[r²SCAN+rVV10] ZrCoNi2P [#64] (remark: the magnetic order is undecided): magnetic moment per atom = 0.08 Bohr magnetons per atom
[r²SCAN+rVV10] MgCu2As2 [#164]: volume per atom = 17.1 Å³ per atom
[r2SCAN] TiVN2 [#123]: calculated density = 5.67 g/cm³, formation energy with respect to competing phases = 25 meV per atom, cohesion energy = 6.36 eV atom⁻¹, density of states at the Fermi energy = 0.34 per eV per atom
[r2SCAN] MgB6H5 [#74]: G = 5 GPa, E = 12 GPa